DFT results

Calculations on one impact of a neutral 35 eV Ar atom on fluorinated monoclinic HfO2(-111), with 18.3 F per nm² (incident along the normal, on a line that passes 1.14 Å from F 1.0 Å above the top and 1.30 Å from Hf 0.5 Å below the top, slab at 0 K, depths below the host's highest atom, negative above it) with r²SCAN molecular dynamics (remark: one trajectory, not a mean) yield a substrate kinetic energy Ek at 29 fs of 6.34 eV, a substrate kinetic energy Ek at 39.8 fs of 13.71 eV, a substrate kinetic energy Ek at 78.3 fs of 11.65 eV, a substrate kinetic energy Ek at 107.6 fs of 11.95 eV, a substrate kinetic energy Ek at 121.3 fs of 12.73 eV and a substrate kinetic energy Ek at 148.2 fs of 11.95 eV.
Calculations on one impact of a neutral 25 eV Ar atom on clean Si0.5Ge0.5(100)-p(2×2) surface with buckled dimers (incident along the normal, aimed at a point 0.1 Å from the highest Si atom, on a line that passes 0.10 Å from Si 0.9 Å below the top and 1.97 Å from Ge 3.1 Å below the top, slab at 0 K, depths below the host's highest atom, negative above it) with r²SCAN molecular dynamics (remark: one trajectory, not a mean) yield a substrate kinetic energy Ek at 1.2 fs of 0.00 eV, a substrate kinetic energy Ek at 7.1 fs of 0.00 eV, a substrate kinetic energy Ek at 13 fs of 0.00 eV, a substrate kinetic energy Ek at 19.1 fs of 0.05 eV, a substrate kinetic energy Ek at 26 fs of 3.19 eV and a substrate kinetic energy Ek at 27.5 fs of 6.38 eV.
With r²SCAN molecular dynamics, we obtain for one impact of a neutral 14 eV Ar atom on graphite(0001) (incident at 45° from the normal, on a line that passes 1.90 Å from C at the top and 1.47 Å from C at the top, slab at 0 K, depths below the host's highest atom, negative above it) (remark: one trajectory, not a mean) a substrate kinetic energy Ek at 1.3 fs of 0.00 eV, a substrate kinetic energy Ek at 9.2 fs of 0.00 eV, a substrate kinetic energy Ek at 17.2 fs of 0.03 eV, a substrate kinetic energy Ek at 25.5 fs of 0.27 eV, a substrate kinetic energy Ek at 34.8 fs of 1.26 eV and a substrate kinetic energy Ek at 39.1 fs of 2.02 eV.
With r²SCAN molecular dynamics, we obtain for one impact of a neutral 5 eV H atom on a-SiO2 (free OH areal density 1.4 nm⁻²) (incident along the normal, aimed at a point 0.1 Å from the highest Si atom, on a line that passes 1.28 Å from O at the top and 1.96 Å from H 0.1 Å above the top, slab at 0 K, depths below the host's highest atom, negative above it) (remark: one trajectory, not a mean; a learned potential made the glass) a substrate kinetic energy Ek at 13 fs of 0.42 eV, a substrate kinetic energy Ek at 15.2 fs of 0.30 eV, a substrate kinetic energy Ek at 17.3 fs of 0.21 eV and a substrate kinetic energy Ek at 57.9 fs of 0.27 eV.